Simulation summary

## CaYAuSeTe2 (Cmcm), Co_Au, site fraction 1/6
PET-OMat-S (machine-learned potential) results
substitutional energy: 0.57 eV

## GaPO2S2 (P1), I substituting for S (site 1 of 2), 1 in 12
DFT-r2SCAN results
substitutional energy: 2.01 eV

## SnGeSi4 (P3m1), As substituting for Sn (next to 1 Ge and 3 Si), 1 in 6
DFT (LDA) results
remark: doubtful: it includes the strain energy of another functional's geometry
substitutional energy: 0.00 eV

## orthorhombic RuB2, Be_Ru, site fraction 1/8
PET-MAD-S 1.6 (machine-learned potential) results
substitutional energy: 2.74 eV

## beta1-Cu3Al, Rh_Cu (next to 8 Cu), site fraction 1/24
SevenNet-0 (machine-learned potential) results
substitutional energy: -0.60 eV

## TaOCl2Br (C2/m), S_Cl (2-fold site), site fraction 1/12
optPBE-vdW results
substitutional energy: 2.30 eV

## VPt3Te8 (P-3m1), Ta_Pt (site 2 of 2), site fraction 1/9
rVV10 results
substitutional energy: 1.42 eV

## roquesite (CuInS2), vanadium atom occupying an indium lattice site, site fraction 1/8
DFT-r2SCAN results
substitutional energy: -0.59 eV

## Na2AcBiSe4 (P2/m), Ba_Ac, site fraction 1/4
optB86b-vdW results
remark: doubtful: it includes the strain energy of another functional's geometry
substitutional energy: 1.96 eV

## Al4Ti3C6 (R-3m), Zr substituting for Ti (site 2 of 2), 1 in 12
MACE-MPA-0 (machine-learned potential) results
substitutional energy: -0.19 eV

## Cs2ZrBr5I (I4mm), K_Cs, site fraction 1/8
AM05 results
remark: doubtful: it includes the strain energy of another functional's geometry
substitutional energy: 0.61 eV

## Ga6As5Sb (Pm), In_Ga (site 2 of 6), site fraction 1/24
DFT-PBEsol results
substitutional energy: 0.31 eV

## YCu6O8 (Fm-3m), B_O, site fraction 1/32
DFT-r2SCAN results
substitutional energy: -0.14 eV

## RuIn2 (P4/mmm), Cd_In, site fraction 1/16
DFT-PBEsol results
substitutional energy: 0.29 eV

## macedonite (PbTiO3), Cd_Ti, site fraction 1/8
r2SCAN+rVV10 results
substitutional energy: 9.47 eV

## ilmenite-type ZnSiO3, Ge_Si, site fraction 1/8
DFT-HSE06 results
substitutional energy: 3.24 eV

## MgZr4Se8 (C2/m), S_Se (site 1 of 3), site fraction 1/16
MS0 results
remark: doubtful: it includes the strain energy of another functional's geometry
substitutional energy: -0.38 eV

## BaYIn2 (P4/mmm), Sr substituting for Ba, 1 in 8
DFT-HSE06 results
substitutional energy: 0.12 eV

## Ti3Co2Au3 (P-62m), Cu_Au, site fraction 1/9
optB88-vdW results
remark: doubtful: it includes the strain energy of another functional's geometry
substitutional energy: 0.40 eV

## CaZnSn (F-43m), Ga substituting for Sn, 1 in 8
vdW-DF2 results
remark: doubtful: it includes the strain energy of another functional's geometry
substitutional energy: 0.26 eV

## gittinsite (CaZrSi2O7), Ga_Si, site fraction 1/6
DFT-HSE06 results
substitutional energy: 5.87 eV

## Ti4Nb4Rh (I4/mmm), vanadium atom occupying a niobium lattice site, site fraction 1/12
PET-MAD-S 1.6 (machine-learned potential) results
substitutional energy: 0.08 eV

## ZnO (P3m1), Cd_Zn (site 4 of 5), site fraction 1/15
PET-OMat-S (machine-learned potential) results
substitutional energy: 1.05 eV

## NaTlS3 (Cm), As_S (next to 2 S), site fraction 1/18
DFT-r2SCAN results
substitutional energy: 0.08 eV